NaO2Tl [R-3m], Cd replacing Tl, 1 in 7
functional: MACE-MPA-0 (machine-learned potential)
substitution energy: -0.06 eV